DFT results

Compound  System  Theory  Remark  Result
the reaction C2H6* → C2H5* + H* on Ru/Si-terminated CsCl-type RuSi(110)  -  r2SCAN+rVV10//rev-vdW-DF2  not checked against measurements  reaction energy with each species adsorbed separately 0.57 eV
surface reaction Al(N(CH3)3)_ad → Al_ad + N(CH3)3_ad on the (111) facet of Ni  -  rev-vdW-DF2  this method puts whole depositions too far uphill  reaction energy with each species adsorbed separately 0.33 eV
reaction Pt(CH2)(CH3)(cod)* → Pt(CH3)(cod)* + CH2* on Si-terminated PtSi(011) (axes b < a < c)  cod: 1,5-cyclooctadiene  optB88-vdW//rev-vdW-DF2  this method puts whole depositions too far uphill  reaction energy with each species adsorbed separately 0.21 eV
the reaction AlCl* + H* → Al* + HCl* on Mo(321)  -  r2SCAN+rVV10//rev-vdW-DF2  this method puts whole depositions too far uphill  reaction energy with each species adsorbed separately 2.51 eV
Al(CH3)3(ads) → Al(CH3)2(ads) + CH3(ads) on θ-CuAl2(001) (Al termination, acetylacetonate precoverage 2.2 nm⁻²)  1.83 nm² cell, acac: acetylacetonate  optB88-vdW//rev-vdW-DF2  this method puts whole depositions too far uphill; the surface itself rearranges; the layer rearranges into a higher form than its reference, and a lower one may exist; the layer has a lower arrangement that the search missed  reaction energy with each species adsorbed separately -0.69 eV
clean TiN (100) facet  reaction ZrCl4 → ZrCl3* + Cl* at a full inhibitor layer of butanethiol (bound by BuSH → C4H9S* + ½ H2; 5.6 per nm²), A = 1.78 nm² per cell  rev-vdW-DF2//r2SCAN+rVV10  not checked against measurements; other bonds change too; the inhibitors move aside, over an unknown barrier; the reference layer relaxed to a lower form  ΔE_r for forming the adsorbed products from the non-interacting reactants 1.11 eV
the reaction TaF3* → TaF2* + F* on N-terminated ε-TaN(10-11)  -  optB88-vdW//rev-vdW-DF2  this method puts whole depositions too far uphill  reaction energy with each species adsorbed separately -0.49 eV
SiCl2CH3(ads) → CH3(ads) + SiCl2(ads) on ZrSi2(021) (Si termination, axis order c < a < b)  -  RPBE//rev-vdW-DF2  not checked against measurements  reaction energy with each species adsorbed separately -0.22 eV
amorphous SiO2 with 1.4 free OH per nm²  etch step (*O)3SiF + HF(g) + HF(g) → (*O)2SiF2 + *OH + HF(g) (HF breaking the Si-O back bond, with a second HF as the proton's relay), at the Si that starts bonded to F at 1.58, O at 1.63, O at 1.63 and O at 1.65 Å, whose 1.65 Å bond breaks, 1.45 nm² cell  HSE06-D3(BJ)//r2SCAN+rVV10  not checked against measurements; one patch of a glass that a learned potential made; one site of one small amorphous model; the surface is metastable, as it has a lower form  reaction energy ΔE at the most favourable site found (isolated reactants to isolated products) -2.05 eV
otherwise clean Si0.25Ge0.75(001)-2×1  reaction Cl* + H* → HCl(g) (recombinative desorption) at neighbouring atoms of two dimers in one row (Si-Cl and Si-H), 2.51 nm² cell  r2SCAN+rVV10  not checked against measurements; one random arrangement of the alloy  E_rxn to fully separated products 2.70 eV; reaction energy with products still adsorbed 2.36 eV; E_des of the gaseous product 0.34 eV
N(CH3)2(ads) → CH3NCH2(ads) + H(ads) on Al-terminated RuAl(100)  -  optB88-vdW//rev-vdW-DF2  not checked against measurements  reaction energy with each species adsorbed separately 0.35 eV
GaAs(110), with one OH on each top Ga and one H on each top As  etch step *Ga + *OH + HI(g) → *Ga-I + H2O(g) (HI turning OH into H2O), 1.35 nm² cell  rev-vdW-DF2//r2SCAN+rVV10  not checked against measurements; the surface is metastable, as it has a lower form  reaction energy ΔE = E(separated products) − E(separated reactants) -0.98 eV; reaction energy to the adsorbed products, referenced to the separated reactants, excluding desorption -1.47 eV; desorption energy (E_des) of the gas-phase product 0.48 eV
Si(100) 2×1 with both atoms of every dimer bearing one F  etch step (*Si)2GeF2 + F2(g) → (*Si)GeF3 + *SiF (F2 breaking the Ge-Si back bond; once the site has reacted with 1 F2; Ge in place of the reacting Si atom), surface area of 1.18 nm² per cell  r2SCAN+rVV10  not checked against measurements; a ligand bridges two atoms, which the equation doesn't show; other bonds change too  reaction energy referenced to the separated reactants -5.94 eV
amorphous Si3N4 with 4.3×10¹⁴ cm⁻² NH2 and 4.3×10¹⁴ cm⁻² NH  reaction Ru(tmm)(CO)3 → Ru(tmm)(CO)2* + CO (Ru(tmm)(CO)3 = tricarbonyl(trimethylenemethane)ruthenium) at a full inhibitor layer of benzotriazole (bound by benzotriazole + NH2* → C6H4N3* + NH3; 3.4 per nm²), less one molecule per cell,, A = 1.16 nm² per cell  HSE06-D3(BJ)//r2SCAN+rVV10  not checked against measurements; its edge-sharing tetrahedra may be unusually reactive; one patch of a glass that a learned potential made; the slab has a lower form  ΔE_r for forming the adsorbed products from the non-interacting reactants 0.47 eV; net reaction energy with reactants and products at infinite separation 0.62 eV
F-transfer step from adsorbed WF2 to the W(110) surface, WF2* → WF* + F*  -  optB88-vdW//rev-vdW-DF2  this method puts whole depositions too far uphill  reaction energy with each species adsorbed separately 0.23 eV
the reaction HN(CH3)2* → N(CH3)2* + H* on Al-terminated γ-TiAl(110)  -  RPBE//rev-vdW-DF2  not checked against measurements  reaction energy with each species adsorbed separately -0.08 eV